Calculated properties

According to HSEsol, Br6In2Zr (No. 162) (at 3 GPa) has a theoretical smallest direct gap of 1.560 eV.